Relaxed structures from a DFT study of interstitial O at the As core of the 30° Shockley partial in BAs (F-43m)

They can include metastable forms and reference structures, such as a clean host or a free molecule. Learned potentials proposed many of the starting structures, and made any amorphous part.

The defect in the dipole's cell (As288B288O), relaxed in r2SCAN:
577
Lattice="18.0959 -16.6167 0.8433 17.1672 16.6167 -0.6945 0 0 13.5337" pbc="T T T"
As 10.551 7.952 -0.269
B 12.527 8.636 -0.169
B 24.258 8.64 -0.209
B 14.583 3.106 -0.051
As 14.528 5.178 -0.11
As 20.399 5.179 -0.09
B 16.484 5.866 -0.089
B 22.337 5.877 -0.136
As 16.465 7.938 -0.103
As 22.318 7.938 -0.146
B 18.42 8.625 -0.099
As 12.545 10.72 -0.148
As 18.425 10.696 -0.078
B 14.523 11.398 -0.086
B 20.376 11.383 -0.097
As 18.513 2.414 -0.014
B 20.447 3.111 -0.043
As 14.571 13.474 -0.02
As 20.399 13.453 -0.045
B 16.547 14.167 0.004
As 16.668 -0.353 0.098
B 12.8 0.335 0.094
B 18.596 0.342 0.073
As 14.825 -3.122 0.208
B 22.657 -2.406 0.224
As 10.904 -0.38 0.179
B 10.94 -2.466 0.273
As 24.707 -5.847 0.373
B 9.051 -5.296 0.409
As 9.052 -3.273 0.409
As 26.688 -3.016 0.42
As 7.09 -5.933 0.501
B 26.681 -5.129 0.469
B 5.171 -2.474 0.603
As 5.21 -0.374 0.722
B 28.708 -2.374 0.773
B 3.328 0.353 0.807
As 34.773 -0.355 0.965
B 32.857 0.352 1.014
As 3.486 2.442 0.955
B 5.443 3.134 0.989
As 5.566 5.207 1.122
As 28.854 -0.295 1.153
B 29.113 3.185 1.294
As 29.138 5.233 1.323
B 7.56 5.873 1.295
As 9.63 2.392 1.406
B 25.252 5.914 1.444
B 9.56 8.66 1.387
As 27.18 2.522 1.486
As 11.56 5.175 1.493
As 23.322 5.195 1.542
As 13.516 7.946 1.541
As 25.239 7.962 1.452
As 21.437 2.422 1.648
B 11.595 3.101 1.558
B 23.361 3.128 1.584
As 17.471 5.175 1.613
B 13.527 5.868 1.56
B 19.418 5.866 1.601
As 19.397 7.934 1.588
B 15.482 8.63 1.583
B 21.344 8.623 1.558
As 15.494 10.706 1.607
As 21.342 10.686 1.576
B 17.458 11.394 1.625
B 21.534 0.35 1.731
As 15.578 2.412 1.668
B 17.522 3.105 1.665
As 17.499 13.468 1.685
B 19.458 14.164 1.674
As 15.787 -14.174 1.849
B 17.743 -13.474 1.835
As 8.082 -0.538 1.752
As 13.751 -0.361 1.818
As 19.603 -0.349 1.766
As 25.398 -0.294 1.753
B 9.889 0.344 1.826
B 15.681 0.341 1.78
As 17.792 -11.402 1.9
B 19.753 -10.71 1.913
As 19.775 -8.635 1.943
B 15.865 -7.945 1.945
As 15.851 -5.878 1.938
B 17.797 -5.184 1.924
As 17.755 -3.114 1.878
B 13.84 -2.432 1.898
B 19.698 -2.42 1.873
B 13.912 -10.699 1.957
As 13.919 -8.637 1.978
B 21.739 -7.945 1.983
As 21.736 -5.868 1.971
B 11.945 -5.207 2.001
B 23.699 -5.171 2.033
As 11.913 -3.138 1.967
As 23.668 -3.092 1.965
B 25.62 -2.357 2.021
As 25.683 -8.652 2.123
B 10.022 -7.978 2.081
As 10.015 -5.928 2.092
B 8.067 -2.551 2.089
As 27.676 -5.855 2.206
B 6.119 -5.249 2.215
As 6.129 -3.194 2.249
B 27.167 0.57 2.173
B 29.663 -5.194 2.375
As 29.706 -3.113 2.449
B 6.312 0.335 2.37
B 31.71 -2.441 2.524
As 2.385 -0.358 2.494
B 0.465 0.35 2.545
As 6.409 2.42 2.611
As 31.904 -0.355 2.692
B 30.027 0.349 2.773
As 30.079 2.453 2.925
B 8.396 3.032 2.88
As 8.544 5.144 3.02
B 28.167 5.923 3.036
B 26.207 3.287 3.139
As 26.206 5.291 3.133
B 10.537 5.842 3.144
As 10.548 7.945 3.116
B 22.344 5.875 3.246
As 22.322 7.938 3.236
B 12.525 8.635 3.217
B 24.266 8.63 3.173
As 12.542 10.721 3.239
As 12.618 2.395 3.308
As 24.326 2.458 3.279
B 14.573 3.103 3.334
B 20.453 3.109 3.338
As 14.524 5.176 3.272
As 20.404 5.178 3.291
B 16.482 5.865 3.294
As 16.465 7.938 3.279
B 18.421 8.627 3.283
As 18.43 10.699 3.305
B 14.519 11.399 3.302
B 20.385 11.389 3.285
As 20.422 13.463 3.337
B 24.362 0.368 3.392
As 18.518 2.414 3.366
As 14.564 13.475 3.371
B 16.539 14.167 3.394
As 18.695 -14.176 3.517
B 20.668 -13.477 3.531
As 16.685 -0.352 3.475
As 22.478 -0.336 3.461
B 12.745 0.329 3.499
B 18.617 0.343 3.451
B 14.845 -13.465 3.57
As 14.878 -11.397 3.626
As 20.725 -11.403 3.604
B 16.827 -10.707 3.604
As 16.841 -8.636 3.631
B 18.794 -7.945 3.633
As 18.784 -5.874 3.624
B 14.87 -5.191 3.63
B 20.738 -5.184 3.644
As 14.83 -3.123 3.588
As 20.695 -3.112 3.59
B 16.765 -2.423 3.559
B 22.642 -2.406 3.611
As 10.808 -0.374 3.59
B 22.7 -10.718 3.661
As 11.003 -8.65 3.747
As 22.727 -8.636 3.691
B 12.944 -7.951 3.682
As 12.932 -5.891 3.677
B 10.924 -2.448 3.662
B 24.703 -7.953 3.79
As 24.711 -5.856 3.76
B 9.027 -5.232 3.797
As 9.014 -3.162 3.799
As 26.702 -3.032 3.798
As 7.089 -5.929 3.884
B 26.688 -5.138 3.85
B 5.213 -2.468 3.986
B 27.229 0.565 3.997
O 8.639 2.19 3.973
B 28.736 -2.392 4.134
As 5.355 -0.378 4.087
B 3.421 0.344 4.175
As 34.749 -0.355 4.375
As 28.987 -0.319 4.414
B 32.827 0.351 4.427
As 3.559 2.431 4.367
B 5.561 3.11 4.404
As 5.592 5.188 4.515
B 29.132 3.193 4.644
As 27.212 2.514 4.716
As 29.143 5.238 4.696
B 7.578 5.843 4.689
B 9.564 8.658 4.774
As 11.556 5.164 4.884
As 23.319 5.196 4.934
B 13.527 5.86 4.944
B 25.249 5.916 4.856
As 13.516 7.94 4.923
As 25.238 7.963 4.855
B 21.343 8.621 4.94
As 25.526 -0.28 5.012
As 15.583 2.411 5.049
As 21.432 2.422 5.04
B 11.666 3.083 4.989
B 17.525 3.105 5.045
B 23.355 3.13 4.975
As 17.472 5.175 4.994
B 19.419 5.865 4.982
As 19.396 7.933 4.97
B 15.483 8.627 4.966
As 15.497 10.702 4.989
As 21.34 10.683 4.961
B 17.461 11.392 5.006
B 21.515 0.35 5.139
As 17.505 13.466 5.064
B 19.465 14.163 5.052
As 15.781 -14.174 5.241
B 17.741 -13.473 5.227
As 13.773 -0.366 5.184
As 19.592 -0.349 5.168
B 15.694 0.339 5.15
As 17.792 -11.401 5.286
B 13.916 -10.695 5.336
B 19.754 -10.709 5.3
As 19.776 -8.634 5.328
B 15.865 -7.944 5.329
As 15.851 -5.877 5.322
B 17.796 -5.184 5.308
As 11.922 -3.149 5.342
As 17.753 -3.115 5.263
As 23.681 -3.081 5.343
B 13.846 -2.437 5.276
B 19.695 -2.42 5.259
As 9.83 2.217 5.272
As 13.92 -8.635 5.361
B 21.742 -7.945 5.369
As 21.74 -5.865 5.354
B 11.949 -5.215 5.375
B 23.706 -5.165 5.414
B 25.646 -2.345 5.384
B 9.901 0.202 5.4
As 25.694 -8.668 5.52
B 10.023 -7.981 5.453
As 10.017 -5.933 5.454
As 27.673 -5.855 5.593
B 6.115 -5.256 5.603
B 8.054 -2.562 5.564
As 6.122 -3.205 5.651
B 29.657 -5.189 5.764
As 29.693 -3.103 5.844
B 6.26 0.341 5.841
B 31.69 -2.434 5.916
As 2.417 -0.359 5.854
B 0.498 0.35 5.908
As 8.059 -0.563 5.953
As 31.805 -0.342 6.106
As 6.565 2.399 6.124
B 29.856 0.383 6.196
As 30.029 2.465 6.315
As 8.588 5.135 6.447
B 28.172 5.91 6.417
B 26.268 3.117 6.51
As 26.241 5.2 6.509
B 10.559 5.853 6.541
As 10.556 7.95 6.5
B 8.606 3.033 6.61
B 22.337 5.876 6.63
As 22.318 7.937 6.62
B 12.53 8.635 6.599
B 24.257 8.637 6.557
As 12.546 10.719 6.618
B 24.513 0.381 6.739
As 12.674 2.39 6.733
As 24.348 2.441 6.654
B 14.607 3.104 6.731
B 20.446 3.11 6.723
As 14.531 5.177 6.659
As 20.399 5.178 6.676
B 16.487 5.866 6.678
As 16.466 7.938 6.663
B 18.422 8.625 6.667
As 18.426 10.697 6.689
B 14.524 11.398 6.68
B 20.379 11.384 6.67
As 14.572 13.473 6.747
As 20.405 13.456 6.723
As 22.56 -0.337 6.821
B 18.597 0.342 6.839
As 18.513 2.413 6.752
B 16.547 14.167 6.77
As 18.71 -14.176 6.894
B 20.684 -13.478 6.911
B 16.761 -2.425 6.944
As 16.67 -0.354 6.864
B 12.828 0.313 6.88
B 14.822 -13.471 6.957
As 14.869 -11.4 7.011
As 20.733 -11.404 6.986
B 16.823 -10.709 6.988
B 22.71 -10.726 7.045
As 16.839 -8.637 7.015
B 18.794 -7.945 7.016
As 18.785 -5.873 7.007
B 14.866 -5.193 7.015
B 20.741 -5.181 7.026
As 14.827 -3.125 6.975
As 20.702 -3.107 6.97
B 22.656 -2.406 6.99
As 10.96 -0.463 7.011
As 10.997 -8.651 7.13
As 22.731 -8.64 7.074
B 12.941 -7.956 7.066
As 12.927 -5.894 7.063
As 24.709 -5.853 7.143
B 10.964 -2.518 7.068
B 24.705 -7.952 7.174
B 9.053 -5.309 7.177
B 26.682 -5.131 7.236
As 9.059 -3.293 7.181
As 26.687 -3.018 7.187
As 7.09 -5.938 7.268
B 5.18 -2.471 7.373
B 28.707 -2.375 7.539
As 5.235 -0.367 7.496
B 3.348 0.354 7.582
As 34.773 -0.355 7.731
B 32.857 0.352 7.78
As 3.552 2.437 7.753
B 5.565 3.112 7.812
As 28.852 -0.295 7.919
As 5.596 5.191 7.906
B 29.111 3.185 8.059
As 29.136 5.234 8.089
B 7.582 5.856 8.08
B 25.251 5.912 8.211
As 25.239 7.959 8.219
B 9.566 8.662 8.155
As 27.179 2.523 8.252
As 11.571 5.17 8.27
As 23.321 5.194 8.309
B 13.534 5.866 8.331
As 13.518 7.945 8.308
B 21.343 8.621 8.325
As 21.342 10.683 8.343
As 9.674 2.355 8.353
As 15.594 2.409 8.446
As 21.437 2.421 8.415
B 11.63 3.09 8.364
B 17.532 3.105 8.435
B 23.361 3.128 8.35
As 17.474 5.175 8.381
B 19.419 5.866 8.368
As 19.397 7.933 8.355
B 15.484 8.63 8.351
As 15.495 10.706 8.374
B 17.459 11.393 8.391
B 19.457 14.163 8.44
As 8.098 -0.573 8.529
As 19.604 -0.349 8.532
As 25.398 -0.294 8.519
B 21.535 0.35 8.497
As 17.499 13.468 8.45
As 15.789 -14.173 8.615
B 17.746 -13.473 8.601
As 17.755 -3.114 8.645
B 19.699 -2.42 8.639
As 13.773 -0.37 8.6
B 9.918 0.291 8.623
B 15.695 0.338 8.555
As 17.794 -11.401 8.666
B 13.911 -10.699 8.723
B 19.756 -10.711 8.68
As 13.918 -8.637 8.745
As 19.776 -8.636 8.71
B 15.864 -7.945 8.712
B 21.741 -7.948 8.75
As 15.851 -5.878 8.705
As 21.736 -5.869 8.737
B 17.797 -5.184 8.69
As 11.93 -3.172 8.75
As 23.667 -3.091 8.731
B 13.849 -2.443 8.671
B 10.023 -7.984 8.849
B 11.953 -5.228 8.775
B 23.699 -5.171 8.799
B 25.62 -2.357 8.787
As 25.694 -8.66 8.901
As 10.018 -5.937 8.862
B 8.073 -2.578 8.86
B 27.167 0.57 8.939
As 27.678 -5.854 8.972
B 6.118 -5.255 8.982
As 6.13 -3.203 9.018
B 29.664 -5.193 9.142
As 29.706 -3.113 9.215
B 6.345 0.317 9.17
B 31.709 -2.441 9.29
As 2.385 -0.359 9.257
B 0.465 0.35 9.308
As 31.902 -0.355 9.457
B 30.026 0.349 9.539
As 6.553 2.387 9.513
As 30.076 2.453 9.69
As 8.577 5.14 9.823
B 28.167 5.922 9.804
B 8.575 3.028 9.895
B 26.207 3.287 9.906
As 26.206 5.29 9.9
B 10.555 5.854 9.921
As 10.553 7.953 9.884
B 24.266 8.627 9.941
As 24.326 2.458 10.046
As 14.529 5.176 10.043
B 22.344 5.874 10.013
As 16.466 7.938 10.047
As 22.321 7.936 10.004
B 12.528 8.638 9.984
As 12.543 10.723 10.005
As 12.636 2.398 10.096
As 18.524 2.414 10.137
B 14.586 3.102 10.109
B 20.456 3.108 10.107
As 20.405 5.177 10.059
B 16.485 5.865 10.063
B 18.421 8.626 10.051
As 18.428 10.698 10.071
B 14.52 11.4 10.068
B 20.383 11.386 10.052
As 14.564 13.475 10.137
As 20.416 13.458 10.102
As 16.692 -0.353 10.248
As 22.478 -0.336 10.228
B 18.622 0.343 10.221
B 24.362 0.368 10.158
B 16.538 14.167 10.159
As 18.698 -14.175 10.278
B 14.841 -13.464 10.333
B 20.675 -13.476 10.295
B 16.769 -2.425 10.328
B 12.751 0.327 10.27
As 14.876 -11.396 10.392
As 20.729 -11.402 10.37
B 16.825 -10.705 10.369
B 22.706 -10.72 10.428
As 16.839 -8.635 10.397
B 18.793 -7.944 10.398
As 18.783 -5.873 10.39
B 14.872 -5.194 10.4
B 20.737 -5.182 10.409
As 14.836 -3.126 10.361
As 20.695 -3.111 10.356
B 10.932 -2.47 10.432
B 22.642 -2.405 10.377
As 10.819 -0.405 10.36
As 11.004 -8.652 10.516
As 22.729 -8.636 10.456
B 12.946 -7.956 10.453
As 12.936 -5.899 10.452
As 24.711 -5.851 10.524
B 24.704 -7.948 10.555
B 9.028 -5.241 10.566
B 26.688 -5.136 10.616
As 9.017 -3.175 10.571
As 26.702 -3.031 10.564
As 7.089 -5.934 10.652
B 5.205 -2.478 10.753
B 27.229 0.566 10.763
B 28.736 -2.391 10.901
As 5.338 -0.391 10.857
B 3.409 0.343 10.937
As 34.746 -0.356 11.138
As 3.546 2.431 11.128
As 28.987 -0.318 11.18
B 32.824 0.351 11.191
B 5.545 3.11 11.189
As 5.59 5.194 11.283
B 29.132 3.193 11.411
As 27.212 2.514 11.483
As 29.143 5.237 11.463
B 7.575 5.864 11.457
B 9.563 8.665 11.539
As 9.617 2.356 11.65
As 11.559 5.166 11.65
B 25.25 5.916 11.624
As 25.239 7.963 11.623
B 11.596 3.084 11.726
B 23.356 3.13 11.743
As 23.319 5.196 11.701
B 13.528 5.862 11.712
As 13.516 7.942 11.691
As 19.396 7.932 11.738
B 15.483 8.627 11.734
B 21.342 8.62 11.708
As 21.338 10.681 11.728
As 25.526 -0.279 11.779
As 15.588 2.412 11.82
As 21.433 2.422 11.808
B 17.529 3.105 11.814
As 17.474 5.175 11.763
B 19.419 5.865 11.75
As 15.496 10.702 11.756
B 17.46 11.391 11.773
As 17.501 13.465 11.83
B 19.46 14.16 11.817
As 19.594 -0.349 11.937
B 15.695 0.341 11.919
B 21.517 0.35 11.908
As 15.776 -14.173 12.002
B 17.73 -13.472 11.983
As 17.788 -11.4 12.049
As 17.755 -3.115 12.032
B 13.846 -2.435 12.044
B 19.697 -2.42 12.027
As 13.771 -0.362 11.954
B 9.799 0.302 12.036
B 13.916 -10.697 12.104
B 19.75 -10.705 12.061
As 13.921 -8.637 12.131
As 19.774 -8.631 12.091
B 15.865 -7.945 12.097
B 21.739 -7.939 12.13
As 15.852 -5.878 12.091
As 21.738 -5.861 12.118
B 11.949 -5.214 12.147
B 17.797 -5.185 12.076
As 11.921 -3.147 12.113
As 23.68 -3.078 12.108
B 10.023 -7.981 12.223
As 10.018 -5.933 12.225
B 23.705 -5.161 12.178
B 25.646 -2.344 12.151
As 25.69 -8.654 12.281
B 8.043 -2.559 12.324
As 27.674 -5.851 12.359
B 6.113 -5.259 12.369
As 6.115 -3.209 12.417
B 29.657 -5.186 12.531
As 29.693 -3.101 12.611
As 2.405 -0.363 12.616
B 6.224 0.337 12.604
B 31.691 -2.433 12.682
As 8.03 -0.553 12.69
B 0.489 0.35 12.67
As 31.806 -0.342 12.873
As 6.502 2.404 12.892
B 29.856 0.383 12.962
As 30.029 2.465 13.082
B 8.553 3.047 13.204
As 8.563 5.151 13.194
B 28.173 5.91 13.185
B 26.269 3.117 13.278
As 26.241 5.2 13.276
B 10.546 5.856 13.299
As 24.349 2.441 13.422
B 24.513 0.381 13.507
As 12.634 2.405 13.461
As 18.688 -14.174 13.648
As 22.561 -0.336 13.589
B 14.822 -13.472 13.723
B 20.645 -13.473 13.658
As 20.721 -11.399 13.745
As 20.703 -3.107 13.738
B 16.76 -2.424 13.711
As 14.869 -11.401 13.778
B 16.822 -10.709 13.755
B 22.695 -10.71 13.801
As 16.84 -8.637 13.782
As 22.724 -8.629 13.834
B 12.941 -7.954 13.835
B 18.794 -7.945 13.783
As 12.926 -5.89 13.832
As 18.786 -5.873 13.774
B 14.866 -5.191 13.783
B 20.742 -5.18 13.793
As 10.998 -8.651 13.899
B 24.699 -7.941 13.935
